Calculated properties

Calculations on an O atom (bonded to 1 H at 0.96 Å, 2 Zn at 1.97 to 2.08 Å and 1 In at 2.22 Å; bonded to the added H; 2.9 Å into the amorphous InGaZn4O7 from the interface) at Al on Zn's site with added H (charge +2; 2.2 Å into the amorphous InGaZn4O7 from the interface) in a stack of amorphous Al2O3 on an amorphous InGaZn4O7 substrate with HSE06 hybrid DFT (remark: one small model of the interface; includes a wider rearrangement of the stack) yield a net charge on O from ground-state IAO population analysis of -0.97 e. With rev-vdW-DF2, we obtain for SiClN(C(CH3)(NCH3))(CH3) adsorbed on Sc/Si-terminated ScSi(010) (axes c < a < b) (remark: the program warned about an electronic state; some starts fell apart, so it may be short-lived) a shortest N-Sc distance (adsorbate N, surface Sc) of 1.99 Å, a shortest C-Sc distance (adsorbate C, surface Sc) of 2.38 Å, a nearest-neighbor distance from adsorbate Si to surface Si of 2.42 Å, a shortest Si-Sc distance (adsorbate Si, surface Sc) of 2.59 Å, a shortest Cl-Sc distance (adsorbate Cl, surface Sc) of 2.51 Å and a longest C–N bond in the adsorbed species of 1.50 Å. Calculations on the gas-phase reaction ZnCl(OtBu) → Zn(OtBu) + Cl with CCSD(T)//PBE0-D3(BJ) yield a BDE at 298 K of 440.1 kJ/mol. With HSE06-D3//r2SCAN+rVV10, we obtain for atomic H adsorbed on bare Si(111), with adatoms and rest atoms (2×2) (coverage 0.65 per nm²) (remark: the same calculation in r2SCAN+rVV10 missed its lab check; the gap nearly closes, so it's sensitive to the cell and method) a binding energy to the surface (negative if bound) of -3.19 eV and an adsorption energy E_ads, with ½ E(H2) as the adsorbate reference of -0.93 eV. Calculations on the Langmuir–Hinshelwood step acac(ad) + O(ad) → CH3C(O)CHC(CH2)O(ad) + OH(ad) on Ru(0001) (acac: acetylacetonate) with RPBE//rev-vdW-DF2 yield an E_TS − E_IS, with the reactants adsorbed separately as the initial state of 1.36 eV. With a collision-limit estimate on ωB97M(2)//PBE0-D3(BJ), we obtain for the gas-phase reaction SiCl3(StBu) → SiCl3 + StBu (remark: not checked against measurements) an upper-bound log10 k(p→∞) at 200 °C, with k in s⁻¹ of -21.1, an upper-bound log10 k(p→∞) at 300 °C, with k in s⁻¹ of -14.0 and an upper-bound log10 k(p→∞) at 400 °C, with k in s⁻¹ of -9.0. With r2SCAN+rVV10, we obtain for a C atom (in C9H24HfN3; bonded to 3 H and N; one of 3 alike) of the adsorbed product of the step N-H* + Hf(NEtMe)4 → N-Hf(NEtMe)3* + HNEtMe on α-cristobalite SiO2(101) slab carrying 4.9 NH2 per nm² of surface (coverage = 0.61/nm2) (remark: one of several forms of this termination; the surface is metastable, as it has a lower form; the product may have lower forms) a C-H bond length (min) of 1.09 Å, a maximum C–H bond length of 1.10 Å, a length of the C–N bond of 1.44 Å and a height above the topmost non-hydrogen atom of the adsorbate-free surface of 4.2 Å. With r2SCAN-D4//ωB97X-D3(BJ), we obtain for the gas-phase reaction e + Ir(CO)(PH3) → PH3⁺ + Ir(CO) + 2e (remark: not checked against measurements) a thermochemical onset at 0 K of 11.52 eV. With r2SCAN meta-GGA, we obtain for P on Ta's site in amorphous Ta4N5 (mean over sites) (remark: not checked against measurements; a learned potential made the glass; sites were chosen for an easy hop of the host's atom) a hopping barrier to a neighbouring vacant Ta site of 1.15 eV. Calculations on the homogeneous gas reaction MoO2F2 + SiH2 → MoO2(SiH2F)F (bond insertion) with collision theory for hard spheres 5 Å across (remark: not checked against measurements; no saddle was found, and the real rate may be far lower; may be far slower at low pressure) yield a common logarithm of an upper bound on the second-order rate coefficient in cm³ molecule⁻¹ s⁻¹ at 100 °C in the infinite-pressure limit of -9.4, a common logarithm of an upper bound on the second-order rate coefficient in cm³ molecule⁻¹ s⁻¹ at 200 °C in the infinite-pressure limit of -9.3, a common logarithm of an upper bound on the second-order rate coefficient in cm³ molecule⁻¹ s⁻¹ at 300 °C in the infinite-pressure limit of -9.3 and a common logarithm of an upper bound on the second-order rate coefficient in cm³ molecule⁻¹ s⁻¹ at 400 °C in the infinite-pressure limit of -9.2. Calculations on an isolated [100] nanowire with a diameter of 0.78 nm, made of CoSi (P2_13) (20-atom Co10Si10 repeat unit, axial transport at 300 K) with r2SCAN meta-GGA (remark: not checked against measurements; magnetic here, unlike the bulk, perhaps spuriously; functionals differ widely on its moments) yield a ballistic conductance at E − E_F = -0.2 eV of 2.54 G₀, a ballistic conductance at E − E_F = -0.1 eV of 2.30 G₀, a ballistic conductance at E − E_F = +0.1 eV of 1.46 G₀ and a ballistic conductance at E − E_F = +0.2 eV of 1.59 G₀. Calculations on cation-codoped polar orthorhombic ZrO2 containing Sr (6.25% of cation sites) and Mo (6.25% of cation sites) (fully relaxed, one Zr28Sr2Mo2O64 special quasirandom structure (SQS), single-domain, x_1 along the long axis and x_3 along P, with P referenced to fluorite) with r2SCAN meta-GGA (remark: not checked against measurements; the polar phase is strongly distorted) yield an e31 of -7.33 C/m2, an e32 of -7.53 C/m2, an e15 of -0.48 C/m2 and an e24 of 1.15 C/m2.